{"compound": "interstitial H in amorphous InGaZnO4 of low density (5.24 g/cm³)", "system": "Fermi level at the conduction band minimum, against ½H2", "method": "HSE", "remark": "a learned potential made the glass; not checked against measurements", "standard deviation over sites of the formation energy (charge +1) [eV]": 0.24, "standard deviation over sites of the formation energy (charge -1, counting only the hydride at -1) [eV]": 0.29}